We ran HSE on interstitial-type H defect near the interface of a monoclinic HfO2(001) layer on non-crystalline SiO2 (on the a-SiO2 side, 3.4 Å from interface 2, bonds: 1 O at charge +1, 1 Si at charge -1) (remark: one site in one model; a metastable level; this method missed its lab check; includes rebonding) and found that its mass-weighted displacement ΔQ between the charge states (0/-1) is 10.6 amu^½ Å.

When Ni on C's site in C [Fd-3m] (net spin 3 μB at charge -1 and 2 μB at charge -2) is calculated with DD-r²SCAN, the mass-weighted displacement ΔQ between the charge states (-1/-2) is 0.95 amu^½ Å and the largest displacement of an atom between the charge states (-1/-2) is 0.10 Å.